crystal & symmetry & theory & remark & result \\
\hline
In$_2$Ir$_3$Sr & P6/mmm & DFT-PBEsol & - & mean density of states in a window of roughly ±0.2 eV centred on E$_F$ 0.636 states/eV per atom \\
ordered Ge$_{1.5}$Si$_{0.5}$C$_3$ & R3m & DFT-HSE06 & doubtful: it includes the strain energy of another functional's geometry & formation enthalpy 0.87 eV/atom \\
Cr2Fe3Ni4 & C2/m & DFT-PBEsol & doubtful & formation enthalpy 0.00 eV/atom \\
Sn$_2$ZnNi$_9$ & P4/mmm & MS1 & - & net magnetic moment μ 0.21 Bohr magnetons per atom \\